Computed values

r²SCAN's bands fitted to HSE06's (with spin-orbit coupling) run on indium(III) selenide (In₂Se₃) in #5, temperature: 600, bands: hse06, carriers: electrons, doping: 19 finished: SOC-included HSE06 gap of the input bands = 1.24 eV
r²SCAN+rVV10 run on Mo₅Ni₃Si₆N₁₂F₁₂ in #6 (remark: the magnetic order is undecided) finished: net spin moment = 0.00 μB per atom
Meep, on r²SCAN+rVV10 with the gap of HSE06 run on Sc2SnSe4 in R-3m finished: extinction ratio of the wire-grid polariser at a wavelength of 365 nm = 59.5 dB, transmission of the wire grid at 365 nm = 57 %
r2SCAN meta-GGA run on Hf₃MgB₈ in #191, (0001) face finished: surface formation energy = 1.71 J m⁻²
r2SCAN meta-GGA run on SnTe in R3m finished: κ_L along the highest-κ direction at 300 K (r2SCAN, BTE) = 1.94 W m-1 K-1
HSE06 hybrid DFT run on Zn₂BaP₂ in #164 finished: net spin moment = 0.00 μB per atom
r²SCAN+rVV10 run on BaLi₂SiTe₄ in #121 finished: B_0 = 30 GPa
HSEsol run on RaGeO₃ in #194 finished: heat of formation = -2.28 eV/atom